Computed values

YCo2Al8 (space group Pbam) by r²SCAN => mean Y Bader volume 16.3 Å3, mean Co Bader volume 30.9 Å3, mean Al Bader volume 11.9 Å3
Ta2MnPt9 (space group P4/mmm) by r²SCAN => mean Ta Bader volume 11.6 Å3, mean Mn Bader volume 10.2 Å3, mean Pt Bader volume 16.9 Å3
C6H4FeN3O4S (space group P-1) by r2SCAN+rVV10 => mean Fe Bader volume 11.1 Å3, mean C Bader volume 10.6 Å3, mean O Bader volume 16.4 Å3, mean N Bader volume 10.5 Å3, mean H Bader volume 6.1 Å3, mean S Bader volume 24.7 Å3
Zr2TaB6 (space group P6/mmm) by r²SCAN => mean Zr Bader volume 11.4 Å3, mean Ta Bader volume 12.4 Å3, mean B Bader volume 8.9 Å3
MgHgO2 (space group R-3m) by r²SCAN => mean Mg Bader volume 4.8 Å3, mean Hg Bader volume 20.1 Å3, mean O Bader volume 14.2 Å3
Fe2CoRh9 (space group P4/mmm) by r²SCAN => mean Fe Bader volume 9.9 Å3, mean Co Bader volume 10.1 Å3, mean Rh Bader volume 14.6 Å3
Ga2AsS4 (space group P4/nnc) by r²SCAN => mean Ga Bader volume 11.9 Å3, mean As Bader volume 21.0 Å3, mean S Bader volume 27.5 Å3
CaZnGe2 (space group P21/m) by r²SCAN => mean Ca Bader volume 14.7 Å3, mean Zn Bader volume 17.0 Å3, mean Ge Bader volume 25.4 Å3